Task: estimate the r2SCAN + spin-orbit coupling result for holes in ThAgPO (P4/nmm) (remark: The undoped crystal's own electrons and holes change the coefficient by 10 μV/K or more up to 10¹⁸ per cm³ at 300 K, up to 10¹⁹ at 600 K and up to 10¹⁹ at 900 K, and the second set's often at heavier doping and lower temperature too. Those values hang on the gap, and on giving electrons and holes the same relaxation time. r2SCAN usually makes a gap too narrow. HSE06 gives these bands a gap of 0.30 eV).
Answer: (S²σ/τ)_max at T = 300 K 3.8 ×10¹⁰ W/(m K² s), (S²σ/τ)_max at T = 600 K 12 ×10¹⁰ W/(m K² s) and (S²σ/τ)_max at T = 900 K 23 ×10¹⁰ W/(m K² s)

Task: estimate the HSE06 + spin-orbit coupling result for electrons in SrAu2F12 (P-4m2).
Answer: (S²σ/τ)_max at T = 300 K 10 ×10¹⁰ W/(m K² s), (S²σ/τ)_max at T = 600 K 20 ×10¹⁰ W/(m K² s) and (S²σ/τ)_max at T = 900 K 22 ×10¹⁰ W/(m K² s)

Task: estimate the HSE06 + spin-orbit coupling result for conduction electrons in F1 Lu1 S1 (#166).
Answer: (S²σ/τ)_max at T = 300 K 12 ×10¹⁰ W/(m K² s), (S²σ/τ)_max at T = 600 K 32 ×10¹⁰ W/(m K² s) and (S²σ/τ)_max at T = 900 K 56 ×10¹⁰ W/(m K² s)

Task: estimate the HSE06 + spin-orbit coupling result for conduction electrons in N1 Nb1 O2 Sr1 (#46).
Answer: (S²σ/τ)_max at T = 300 K 9.2 ×10¹⁰ W/(m K² s), (S²σ/τ)_max at T = 600 K 24 ×10¹⁰ W/(m K² s) and (S²σ/τ)_max at T = 900 K 41 ×10¹⁰ W/(m K² s)

Task: estimate the r2SCAN + spin-orbit coupling result for holes in HfCuGe (I4/mmm) (remark: The undoped crystal's own electrons and holes change the coefficient by 10 μV/K or more up to 10²¹ per cm³ at 300 K, up to 10²¹ at 600 K and up to 10²¹ at 900 K, and the second set's often at heavier doping and lower temperature too. Those values hang on the overlap, and on giving electrons and holes the same relaxation time. HSE06 gives these bands no gap).
Answer: (S²σ/τ)_max at T = 600 K 0.00022 ×10¹⁰ W/(m K² s) and (S²σ/τ)_max at T = 900 K 0.095 ×10¹⁰ W/(m K² s)

Task: estimate the r2SCAN + spin-orbit coupling result for holes in LaF3 (P63cm).
Answer: (S²σ/τ)_max at T = 300 K 8.4 ×10¹⁰ W/(m K² s), (S²σ/τ)_max at T = 600 K 18 ×10¹⁰ W/(m K² s) and (S²σ/τ)_max at T = 900 K 19 ×10¹⁰ W/(m K² s)

Task: estimate the HSE06 + spin-orbit coupling result for hole carriers in cubic Pb₂MgWO₆.
Answer: (S²σ/τ)_max at T = 300 K 10 ×10¹⁰ W/(m K² s), (S²σ/τ)_max at T = 600 K 27 ×10¹⁰ W/(m K² s) and (S²σ/τ)_max at T = 900 K 47 ×10¹⁰ W/(m K² s)

Q: What does HSE06 + spin-orbit coupling give for hole carriers in ordered CuGa₀.₅Al₀.₅Se₂ (#82)?
A: The (S²σ/τ)_max at T = 300 K is 11 ×10¹⁰ W/(m K² s), the (S²σ/τ)_max at T = 600 K is 37 ×10¹⁰ W/(m K² s) and the (S²σ/τ)_max at T = 900 K is 65 ×10¹⁰ W/(m K² s).